Calculations on ZnLa4Te3 [Cmmm] with r2SCAN+rVV10, harmonic yield a r2SCAN rms vibrational amplitude of Zn per Cartesian direction at 298 K of 0.116 Å.
Calculations on InZn3Li4 [P-4m2] with r2SCAN, harmonic yield a r2SCAN rms vibrational amplitude of Zn per Cartesian direction at 298 K of 0.111 Å.